r2SCAN+rVV10 on rev-vdW-DF2 geometries predicts that an ordered monolayer of the thiol C10H5F17S (R-SH → RS* + ½ H2, R = 1H,1H,2H,2H-perfluorodecyl) on bare WC(0001), ending in W (packing density 2.73 molecules/nm², 1 per supercell) (remark: this kind of calculation missed its lab check; such changes were mostly too negative) has a work function shift ΔΦ on coating of -1.62 eV.